First-principles data

1. m-HfO₂, La_Hf–Liᵢ center, charge +1, spin 1/2, about C1 symmetry, nucleus: Hf with 7 O at 2.01 to 2.21 Å, 2.21 Å from the atom with the most spin: DD-PBE0 on HSE06 geometries spin density integrated over the atom's Voronoi cell -0.005 electrons